Simulation summary

| Compound | Space group | Case | Theory | Remark | Result |
|---|---|---|---|---|---|
| NbAs2 | I4/mmm | - | vdW-DF-C09 | doubtful | mean Fermi velocity 8.018 10⁵ m/s |
| PdNi3Ge4 | Pm | - | PET-OMat-S (machine-learned potential) | - | bulk modulus 129 GPa |
| Ba2TiVO6 | P4/mmm | +3% uniaxial strain along [001], other dimensions held | DFT (PBEsol) | - | density of states within about 0.2 eV of the Fermi level 0.229 states/eV per atom; spin polarisation near the Fermi level 50.85 %; largest spin moment on one atom 0.701 μB; energy relative to the unstrained cell 8.669 meV/atom; uniaxial stress, positive in tension 7.656 GPa |
| ordered W0.75Mo0.25S1.5Se0.5 | P3m1 | - | DFT-LDA | doubtful: it includes the strain energy of another functional's geometry | energy of formation -0.9 eV/atom |
| LuTaPtZn | P4mm | - | PW91 | - | density of states within about 0.2 eV of the Fermi level 0.697 states/eV per atom; mean Fermi velocity 3.682 10⁵ m/s |
| Ga2BiI | P3m1 | - | DFT-LDA | - | calculated band gap 0.0 eV |
| Na5LiS6 | Amm2 | at 0.5 GPa | WC | - | calculated smallest direct gap 1.515 eV |
| SrFePbBi | I4/mmm | - | DFT (PBEsol) | - | volume 27 Å³/atom |
| ordered In0.5Ga0.5As0.5Sb0.5 | R3m | - | MACE-MPA-0 (machine-learned potential) | without LO-TO splitting | top optical phonon 225 cm-1 |
| ordered Hg0.25Zn0.75Se0.5Te0.5 | P3m1 | -1.5% biaxial strain in the (0001) plane | HSE06+D3(BJ) | - | calculated smallest direct gap 0.317 eV |
| LaIrSi3 | I4mm | -3% biaxial strain in the (001) plane | DFT (r2SCAN) | - | lowest optical phonon at the zone centre (negative if imaginary) 122.5 cm⁻¹ |
| ScAl5N6 | R3 | - | DFT (PBEsol) | - | energy of formation -1.5 eV/atom |